First-principles data

- the reaction CH2* → CH* + H* on Al-terminated Al3Ti(110): harmonic transition-state theory on optB88-vdW//rev-vdW-DF2 (remark: the same calculation in rev-vdW-DF2 missed its lab check on barriers) log10 of the rate constant of the forward reaction in s⁻¹ at 200 °C 7.2, log10 of the rate constant of the forward reaction in s⁻¹ at 300 °C 8.2, log10 of the rate constant of the forward reaction in s⁻¹ at 400 °C 8.9, log10 of the reverse rate constant in s⁻¹ at 300 °C, per site at unit coverages 10.1
- reaction CCl2BrI(g) + e⁻ → CClBrI⁺(g) + Cl(g) + 2e⁻: ωB97M-V//ωB97X-D3(BJ) thermodynamic threshold energy at 0 K 10.64 eV
- amorphous In-Ga-Zn oxide (In:Ga:Zn = 1:2:1), In atom (neighbours O at 2.07, 2.10, 2.19, 2.20 and 2.28 Å; nearest metal Ga at 2.96 Å; 4.21 Å from the defect) at an O vacancy (charge +1; the missing O was bonded to 2 Ga and 1 Zn; nearest metals Ga at 1.9 Å, Zn at 1.9 Å, Ga at 1.9 Å, Ga at 3.1 Å and Ga at 3.3 Å): r2SCAN (remark: not checked against measurements; a learned potential made the glass; the structure isn't a minimum in HSE06; this method's Ga and In couplings were 30 to 70% too small in two measured radicals; the isotropic part lacks core polarization; this form is never the stable one in HSE06) A_iso(¹¹⁵In) 21.8 MHz, ¹¹⁵In hyperfine interaction along the principal axis of weakest coupling 21.4 MHz, middle eigenvalue of the In-115 hyperfine matrix (ordered by magnitude) 21.7 MHz, ¹¹⁵In HFCC (largest-magnitude principal component) 22.4 MHz
- α-cristobalite SiO2(101) with 4.9 Q³ silanols/nm², surface O atom (bonded to H and Si, and to Y of the adsorbate; donating an H bond to Cl; 0.1 Å above the adsorbate-free surface's top heavy atom) beside the adsorbed product of the step Y-O-H* + HfCl4 → Y-O-HfCl3* + HCl (earlier: YCp3 binds at O-H and loses Cp as CpH, then H2O replaces the grafted group's Cp with OH, releasing CpH (twice)), coverage 0.61 × 10¹⁴ cm⁻²: r2SCAN+rVV10 (remark: one OH had gained or lost an atom beforehand, which the equation doesn't show; the product may have lower forms) r(O-H) 0.97 Å, r(O-Si) 1.65 Å, O–Y bond length to the adsorbate 2.58 Å, H···acceptor distance of the hydrogen bond donated to Cl 2.36 Å
- Hf1 O4 Zr1 (space group P-1, No. 2), phosphorus dopant on a hafnium site, ordered alloy: r2SCAN with HSE06 band edges (remark: such peaks were too low in GaN; this method missed its lab check on levels) peak emission energy Eem for hole capture at charge -1 (if radiative) 1.58 eV
- an isolated pair of neutral Y and Cd atoms, lowest electronic state found, relative to the separate atoms: scalar-relativistic CCSD(T) (remark: not checked against measurements) pair interaction energy at an interatomic distance of 1.6 Å 21.32 eV, pair interaction energy at an interatomic distance of 1.8 Å 10.86 eV, pair interaction energy at an interatomic distance of 2 Å 5.653 eV, pair interaction energy at an interatomic distance of 2.2 Å 2.963 eV, pair interaction energy at an interatomic distance of 2.6 Å 0.571 eV, pair interaction energy at an interatomic distance of 2.8 Å 0.134 eV
- tetragonal P42/nmc ZrO2 with Y substituting 6.25% of the cation sites and charge-compensating vacancies on 1.56% of the O sites, on a (001) polar-phase template at +2% epitaxial strain, in its own energetically favored orientation, one Zr30Y2O63 quasirandom configuration: r2SCAN (remark: not checked against measurements; the tetragonal cell is distorted, and is tetragonal only on average) shortest pseudocubic lattice parameter 5.118 Å, median of the three pseudocubic lattice parameters 5.189 Å, longest edge of the pseudocubic cell 5.401 Å
- β-Ga2O3 (space group C2/m, No. 12), nitrogen in an interstitial position, spin-polarized, total moment 2 μB at charge state +1 and 1 μB at charge state 0, not the lowest-energy structure but a metastable one at charge state +1: HSE06 + one-dimensional multiphonon theory (remark: other routes probably dominate; depends on where the coupling is taken; such values missed their lab check badly, and real capture can be far faster) direct non-radiative multiphonon capture cross-section for electrons at room temperature, defect initially in charge state +1 2e-15 cm², direct non-radiative multiphonon capture cross-section for electrons at 150 K, defect initially in charge state +1 2.7e-15 cm², direct non-radiative multiphonon capture cross-section for electrons at 450 K, defect initially in charge state +1 1.7e-15 cm², electron trapping coefficient at room temperature via direct multiphonon emission, trap charge state +1 prior to capture 4.5e-08 cm³/s, local Arrhenius activation energy of the electron-capture cross-section σn at about 300 K, trap charge +1 before capture -0.01 eV
- fragmentation of adsorbed SiBr2N(CH3)2 into N(CH3)2 and SiBr2 adspecies on Si-terminated t-MoSi2(112): harmonic transition-state theory on RPBE//rev-vdW-DF2 log10 of the rate constant of the forward reaction in s⁻¹ at 200 °C 11.7, log10 of the rate constant of the forward reaction in s⁻¹ at 300 °C 11.9, log10 of the rate constant of the forward reaction in s⁻¹ at 400 °C 12.1, log10 of the reverse rate constant in s⁻¹ at 300 °C, per site at unit coverages 7.8
- a-In–Ga–Zn–O with cation ratio In:Ga:Zn = 2:1:1, O atom (bonded to 1 Ga and 2 Zn; 2.87 Å from the defect) at an O vacancy holding one H (charge -1; as H on metal; the missing O was bonded to 3 In and 1 Zn; nearest metals Zn at 1.9 Å, In at 2.2 Å, In at 2.2 Å, In at 2.8 Å and Zn at 3.5 Å): LAK on r2SCAN geometries (remark: such values missed their lab check; a learned potential made the glass; it may ionize in a larger cell; metals trap two of the electrons, and in HSE06 such forms are almost never as stable as charge +1) ¹⁷O quadrupolar coupling constant C_Q -4.72 MHz
- C1 Ti1 (space group Fm-3m, No. 225), hydrogen in an interstitial position, at 1 bar H2, assuming no compound formation: r2SCAN+rVV10 on rescaled r2SCAN geometries (remark: not checked against measurements) base-10 logarithm of the solid solubility of hydrogen at 100 °C in atoms per matrix atom -17.0, base-10 logarithm of the solid solubility of hydrogen at 400 °C in atoms per matrix atom -10.8, base-10 logarithm of the solid solubility of hydrogen at 800 °C in atoms per matrix atom -8.0
- a-In–Ga–Zn–O with cation ratio In:Ga:Zn = 2:3:1, Ga atom (neighbours O at 1.82, 1.83, 1.88 and 1.91 Å; H at 2.19 Å; nearest metal Ga at 3.06 Å; 2.19 Å from the defect) at interstitial H (charge 0; as H on metal; nearest metals Zn at 1.8 Å, Ga at 2.2 Å, In at 2.5 Å, Ga at 3.2 Å and Ga at 3.4 Å): LAK on r2SCAN geometries (remark: a learned potential made the glass; the structure isn't a minimum in HSE06; the isotropic part lacks core polarization; this form is never the stable one in HSE06) isotropic hyperfine parameter for ⁶⁹Ga -76.7 MHz, gallium-69 principal hyperfine value of least magnitude -67.6 MHz, ⁶⁹Ga HFC tensor principal value of intermediate magnitude -80.3 MHz, largest-magnitude principal value of the ⁶⁹Ga hyperfine tensor -82.0 MHz
- aqueous SiCl3-Cl + H2O reaction (Si–Cl cleavage assisted by HF), with 3 extra explicit water molecules and 1 M etchant, via an associative route: ωB97M-V/C-PCM//B3LYP-D4 (remark: this method missed its lab check) Gibbs free energy of the third intermediate (adduct) relative to the separated reactants at 25 °C 32.4 kJ/mol, free energy of the Si–Cl bond-breaking transition state TS4 relative to the isolated reactants at 25 °C 35.7 kJ/mol, ΔG(separated reactants → product complex) at 25 °C -13.3 kJ/mol
- Cu (space group Fm-3m, No. 225), suspended 1.15 nm diameter [110]-oriented nanowire, 23 atoms/cell: r2SCAN N_broken/N_bulk for bonds no longer than 3.03 Å in the ideal cut 20 %, fraction of atoms with CN < CN_bulk in the ideal bulk-truncated structure 61 %
- 3R-MoS2 (space group R3m, No. 160), chromium dopant on a molybdenum site: r2SCAN+rVV10 Cr–S nearest-neighbour bond length for charge -1 2.31 Å, off-center displacement of Cr (charge state -1) 0.08 Å
- β-Si3N4, phosphorus-oxygen pair (P_{Si}–O_{N}), charge -2, C1 symmetry, atom: the defect's O, with 2 Si as neighbours: r2SCAN bond angle θ(Si-O-Si) 132 °
- Ag2 Al1 Sc1 (space group Fm-3m, No. 225): RPBE (remark: not checked against measurements) combined area of the spin-up and spin-down Fermi surfaces 21.4 Å⁻², mean Fermi velocity vF 6.29 ×10⁵ m/s, density of states at the Fermi level 0.437 states/(eV atom)
- abstraction ScCl3(g) + SiH3(g) → ScCl2(g) + SiH3Cl(g): CCSD(T)//ωB97X-D3(BJ) (remark: the same calculation in ωB97M-V missed its lab check on activation energies; the saddle lies below the separated products; its basis overbinds saddles with such heavy atoms, so the barrier is probably too low) enthalpy of activation at 298 K (doublet pathway, from separated reactants) -8.0 kJ/mol
- [CoCl2(H2O)4] dissolved in water, geometry: octahedral, multiplicity: 4: ωB97M-V/SMD//B3LYP-D4 with no outer waters highest occupied molecular orbital (HOMO) energy -9.307 eV, orbital energy of the possibly diffuse LUMO 0.520 eV, continuum solvation energy -133.1 kJ/mol, total dipole moment 5.73 D
- Al-substituted SrTiO3 perovskite (2 Al replacing Ti, 1 O vacancy, 8-f.u. cell), lowest arrangement found, stress-free, space group Amm2, pseudocubic axes a ≤ b ≤ c, single domain at 0 K and fixed strain: PBEsol (remark: the same calculation in r2SCAN+rVV10 missed its lab check; a very soft mode makes the permittivity uncertain along one axis; functionals disagree over twofold along one direction; the cell is polar, so this may be a frozen ferroelectric's response; omits the quantum motion that keeps real SrTiO3 non-polar) orientationally averaged static dielectric constant 1070, a-axis static dielectric constant 101, static permittivity in the b direction 101, c-axis static κ 3000
- interstitial C at the asymmetric 31° grain boundary (-5 -3 4)/(-3 2 1) in θ-CuAl2, site ranked 31 of 95 from the most stable by a learned potential, 0.91 solute atoms per nm²: r2SCAN + Landauer transport (remark: this method missed its lab check on pure metals' clean boundaries) solute-induced increase in specific grain boundary resistance 0.138 fΩ m², specific resistance 1.14 fΩ m², 1 − T̄ for electrons incident from the (-5 -3 4) grain (T̄ = mean transmission probability) 52.6 %, 1 − T̄ for electrons incident from the (-3 2 1) grain (T̄ = mean transmission probability) 51.1 %, area-normalised Landauer conductance, G/A 0.4560 ×10¹⁵ S/m²
- a-In–Ga–Zn–O with cation ratio In:Ga:Zn = 4:2:3, Ga atom (bonded to 4 O; 2.19 Å from the defect) at interstitial H (charge -1; as a hydroxyl; nearest metals Ga at 2.2 Å, Zn at 2.2 Å, Ga at 2.5 Å, Zn at 2.6 Å and In at 3.1 Å): r2SCAN (remark: such values missed their lab check; a learned potential made the glass; metals trap two of the electrons, and in HSE06 such forms are almost never as stable as charge +1; includes a lasting rearrangement of the glass) nuclear quadrupole coupling constant C_Q of ⁷¹Ga 12.5 MHz, ηQ 0.69
- Ga1 In1 O4 Zn1 (space group R3m, No. 160), bismuth dopant on a zinc site: HSE06 + a hydrogenic model with r2SCAN's band mass (remark: spin-orbit coupling matters here, and is left out; the host's gap may be too narrow) (+1/0) defect level above the top of the valence band 3.01 eV, (+1/0) defect level below the bottom of the conduction band 0.03 eV
- first intermediate in the aqueous cleavage of the Si-N bond of Si(OH)2F-NHSiH3 (a cluster model of silicon nitride) by water, 3 further explicit waters, in pure water, associative path; at this point: adduct: B3LYP-D4/C-PCM internuclear distance of the scissile Si–N bond to the leaving group 1.723 Å
- oxygen vacancy with incorporated nitrogen near the interface between amorphous HfO2 and the amorphous InGa3Zn2O8 beneath it, 2.5 Å deep in a-InGa3Zn2O8, measured from interface 1: HSE06 (remark: one site in one model; includes a wider rearrangement of the stack; a lower structure may be missing; not checked against measurements) binding energy of N relative to a free N atom (positive if bound), charge state +2 before and after binding 2.53 eV
- the aqueous cleavage of the Si-H bond of Si-H on the dimer of a nine-atom cage cut from Si(100) and capped with H (a cluster model of silicon) by OH⁻, 3 further explicit waters, etchant at 1 mol/L, associative path: ωB97M-V/SMD//B3LYP-D4 (remark: this method missed its lab check; the change with temperature is unreliable) Gibbs free energy of activation ΔG‡ at 80 °C for the greatest climb from the reactants or any previously reached minimum 82.9 kJ/mol, base-10 logarithm of the per-bond Eyring rate in s⁻¹ at 80 °C and an etchant concentration of 1 mol L⁻¹ 0.6
- CoSi (space group P213), free-standing 1.1 nm thick (100) film, 20 atomic layers, both faces Co/Si-terminated and cut 0.87 Å above the next Co/Si layer, with 5.2 O atoms/nm² adsorbed in an ordered layer on the top face, 300 K, current along the less conductive in-plane <100> axis: RPBE on rescaled r2SCAN geometries (remark: not checked against measurements; another spin state competes) ballistic conductance per unit width 2.92 G₀/nm, conductance per unit cross-section in the ballistic limit 0.203 ×10¹⁵ S/m², ratio of ballistic conductance per cross-sectional area to that of the bulk 2.69, bulk-normalized conductivity (CRTA, same τ as bulk) 2.00, relative contribution of the majority spin channel to the total ballistic conductance 60 %
- monoclinic HfO2, boron in an interstitial position, spin-polarized, total moment 1 μB at charge state -2 and 0 μB at charge state -3, not the lowest-energy structure but a metastable one at charge state -2: HISS + one-dimensional multiphonon theory with HSE06 coupling (remark: one charge is never the lowest (negative U); depends on where the coupling is taken; such values missed their lab check badly, and real capture can be far faster) direct non-radiative multiphonon capture cross-section for electrons at room temperature, defect initially in charge state -2 2.2e-19 cm²
- a-In–Ga–Zn–O with cation ratio In:Ga:Zn = 4:1:1, O atom (neighbours Zn at 2.01 Å (which has 4 O), In at 2.16 Å (6 O), In at 2.17 Å (7 O), In at 2.44 Å (6 O)), non-defective cell, melt-quench realization 4: HSE06 ΔSCF on r2SCAN geometries (remark: not checked against measurements; a learned potential made the glass) XPS chemical shift ΔEb of the O 1s level relative to its mean in the defect-free film -0.44 eV
- BOC(CF3)(CHC(CF3)(O))* → hfac* + B* on the Ru(0001) surface, hfac: hexafluoroacetylacetonate: rev-vdW-DF2 (remark: not checked against measurements) reaction energy for separately adsorbed reactants and products 0.47 eV
- bare anatase TiO2(101) slab, ordered monolayer of the sulfonic acid C4H10O3S (R-SO3H → RSO3* + H*, R = butyl, H* on a surface anion), 5.17 × 10¹⁴ molecules/cm², 2 per cell: rev-vdW-DF2 (remark: this kind of calculation missed its lab check; such changes were mostly too negative) surface-dipole contribution to the work function change on coating (vacuum-level step, no band bending) -0.91 eV
- H-terminated Si0.5Ge0.5(100)-(2×1) with one H per dimer atom, etch step (*GeH)(*Si)2SiF + HF(g) → (*GeH)(*Si)SiF2 + *SiH (HF breaking the Si-Si back bond), initial d(Si–F) = 1.62 Å, d(Si–Si) = 2.35 and 2.36 Å, d(Si–Ge) = 2.46 Å at the reacting Si, 2.36 Å bond cleaved, 1.22 nm² supercell: transition-state theory on r2SCAN+rVV10 (remark: this method missed its lab check on barriers; one random arrangement of the alloy) log10(r/s⁻¹) for barrier crossing per vacant site from the gas at 1 Torr and 25 °C -14.6, log10(r/s⁻¹) for barrier crossing per vacant site from the gas at 1 Torr and 250 °C -7.0, log10(r/s⁻¹) for barrier crossing per vacant site from the gas at 1 Torr and 600 °C -2.9, log10 of the rate constant in s⁻¹ for reaction from the adsorbed state at 25 °C -11.0, log10 of the rate constant in s⁻¹ for reaction from the adsorbed state at 250 °C -1.0, log10 of the rate constant in s⁻¹ for reaction from the adsorbed state at 600 °C 4.4